DFT results

formula	space group	case	functional	result
YAu2Si2	I4/mmm, tetragonal	on the lattice of YCu2Si2	HSE06 hybrid DFT	density of states within about 0.2 eV of the Fermi energy 0.153 states/eV per atom
Heusler TiRu2Al	Fm-3m	-	r2SCAN meta-GGA	E_f -0.8 eV/atom